At the RPBE on rescaled rev-vdW-DF2 geometries level, Pt in place of one Mo atom 4.6 Å below the Si-terminated hexagonal MoSi2(10-11) surface (remark: the same calculation in rev-vdW-DF2 missed its lab check on pure metals) shows an E_f(Pt_Mo) with respect to solid Pt and Mo of 1.21 eV. At the LAK on r2SCAN geometries level, hexagonal ZnO (P63mc) in which Mo substitutes for 1.39% of the Zn (dopant concentration 5.9×10²⁰ cm⁻³) (ordered neutral dopants, r2SCAN lattice parameters of the pristine host, site symmetry 3m, spin-orbit coupling neglected) (remark: not checked against measurements) shows a dopant-induced VB edge shift (host-core reference) of -0.010 eV, an unfolded weight at the valence band edge Ev of 90 %, a percentage contribution of molybdenum to the valence band maximum (VBM) of 0.1 %, a VB edge exchange splitting (minority spin minus majority spin) of 0.002 eV, a CBM energy of the doped crystal relative to the pristine CBM, after alignment at the host cores of -0.018 eV and a spectral weight retained by the conduction band edge of 98 %. At the r²SCAN level, a Zn atom (neighbours O at 1.94, 1.98 and 2.00 Å; H at 1.64 Å; nearest metal Zn at 2.74 Å; 1.64 Å from the defect) at an O vacancy holding one H (charge -1; as H on metal; the missing O was bonded to 2 In and 2 Zn; nearest metals Zn at 1.9 Å, In at 1.9 Å, Zn at 2.1 Å, In at 2.4 Å and Zn at 2.7 Å) in amorphous oxide of In and Zn in the atomic ratio 1:3 (remark: such values missed their lab check; a learned potential made the glass; it may ionize in a larger cell; metals trap two of the electrons, and in HSE06 such forms are almost never as stable as charge +1) shows a ⁶⁷Zn quadrupole coupling C_Q (eQV_zz/h) of -11.4 MHz and an EFG asymmetry parameter η of 0.39. According to PBEsol on HSE06 geometries, a substitutional lanthanum impurity at the hafnium site next to a substitutional nitrogen impurity at the oxygen site in monoclinic HfO2 (charge -1, spin 1/2, on the O site with 4 Hf at a mean 2.20 Å, about C1 symmetry, nucleus: La with 6 O at 2.23 to 2.44 Å and 1 N at 2.42 Å, part of the defect, 2.42 Å from the atom with the most spin) (remark: this charge is never the stable one) has a site spin magnetisation (Voronoi-cell integration) of 0.057 electrons. According to HISS + one-dimensional multiphonon theory with HSE06 coupling, Ge on Al's site next to a vacancy of O in α-Al2O3 (R-3c) (net spin 0 μB at charge +1 and 1 μB at charge 0) (remark: other routes probably dominate; depends on where the coupling is taken; such values missed their lab check badly, and real capture can be far faster) has an electron-capture cross section of the +1 charge state at 300 K, direct multiphonon process of 3.6e-17 cm². At the PBEsol ΔSCF on r2SCAN+rVV10 geometries level, an S atom (in SH; bonded to H, and to Ti of the surface; accepting an H bond from O) of the adsorbed product of the step H2S → SH* + H* (H2S dissociates at a bond to H) on clean (110) face of TiO2 in the rutile structure (adsorbate coverage of 0.87 per nm²) (remark: not checked against measurements; the product may have lower forms) shows a S 2p3/2 XPS peak shift in binding energy, referenced to S with 2 bonded H neighbours in H2S vapour of -2.74 eV. At the ωB97M-V/SMD//B3LYP-D4 level, the second transition state in the aqueous cleavage of the Si-N bond of Si(NH2)3-NH2 (a cluster model of silicon nitride) by HF (2 further explicit waters, etchant at 1 mol/L, associative path; at this point: Si-N breaks) shows a bond order (Wiberg) of the Si–N linkage to the departing fragment of 0.11, an IAO partial charge of the central Si of 1.83 e and an IAO atomic charge on the departing N atom of -0.85 e. At the HSE06 level, nitrogen on the oxygen site near the interface of SiO2 on polar-face Al0.25Ga0.75N (1.2 Å into the amorphous SiO2 from interface 2, the N face, (000-1), of Al0.25Ga0.75N against SiO2, at a site bonded to 2 Si, Fermi level at the VBM of Al0.25Ga0.75N, against N2 molecules and O2 molecules) (remark: one site in one model; includes a wider rearrangement of the stack; not converged with the cell's size; not checked against measurements) shows a formation energy for a defect charge of +3 of 1.29 eV, a formation energy for a defect charge of +2 of 0.72 eV and a formation energy for a defect charge of +1 of 1.30 eV.